Computed values

Q: What does r2SCAN give for IrO4Rb4 (C2/m)?
A: The net moment is 0.00 μB/atom.